First-principles data

Ca1 Cu1 Si2 Zn1 [I-4m2, No. 119] was studied in DFT (r2SCAN), where its Fermi-level density of states equals 0.20 per eV per atom. Within DFT (r2SCAN), spinel CuIr2S4 is found to have a Fermi-level density of states of 0.56 per eV per atom. Ni1 Sb4 Sn1 Ti10 [I422, No. 97] was studied in DFT (r2SCAN), where its Fermi-level density of states equals 0.72 per eV per atom. Within DFT (r2SCAN), La5Ru2Ag [I4/mcm] is found to have a Fermi-level density of states of 0.77 per eV per atom.